First-principles data

CsAuMgTe$_2$ (Cmme), +3% biaxial strain in the (010) plane
functional: DFT-r2SCAN
energy difference ΔE with respect to the unstrained lattice: 5.306 meV atom⁻¹
half-trace of the in-plane stress tensor (compression negative): 0.749 GPa

MgO$_2$ (magnesium dioxide) (Pa$\bar{3}$), -1.5% uniaxial strain along [001]
functional: DFT-PBEsol
energy difference ΔE with respect to the unstrained lattice: 1.499 meV atom⁻¹
applied uniaxial stress (σ > 0 for tension): -3.415 GPa

zinc-blende ZnO, +1.6% biaxial strain in the (110) plane
functional: MACE-MPA-0 (machine-learned potential)
energy difference ΔE with respect to the unstrained lattice: 4.107 meV atom⁻¹
half-trace of the in-plane stress tensor (compression negative): 3.294 GPa

β-silver tetraiodocadmate (I$\bar{4}$2m), -1.2% biaxial strain in the (100) plane
functional: DFT-PBEsol
energy difference ΔE with respect to the unstrained lattice: 0.557 meV atom⁻¹
half-trace of the in-plane stress tensor (compression negative): -0.209 GPa

Cs$_3$Au$_3$P$_2$ (R$\bar{3}$m), +2.25% uniaxial strain along [11-20], other dimensions held
functional: DFT-PBEsol
energy difference ΔE with respect to the unstrained lattice: 1.337 meV atom⁻¹
applied uniaxial stress (σ > 0 for tension): 0.595 GPa

SrHfV$_2$O$_8$ (C2/m), +1.5% uniaxial strain along [001], other dimensions held
functional: vdW-DF2
energy difference ΔE with respect to the unstrained lattice: 0.892 meV atom⁻¹
applied uniaxial stress (σ > 0 for tension): 1.415 GPa

InGeCrF$_6$ (P3), +1.5% uniaxial strain along [11-20], other dimensions held
functional: r2SCAN+rVV10
remark: doubtful
energy difference ΔE with respect to the unstrained lattice: 0.819 meV atom⁻¹
applied uniaxial stress (σ > 0 for tension): 1.087 GPa

ordered Hf$_{0.5}$Zr$_{0.5}$O$_2$ (I$\bar{4}$m2), -0.75% biaxial strain in the (001) plane
functional: DFT-r2SCAN
energy difference ΔE with respect to the unstrained lattice: 1.516 meV atom⁻¹
half-trace of the in-plane stress tensor (compression negative): -2.163 GPa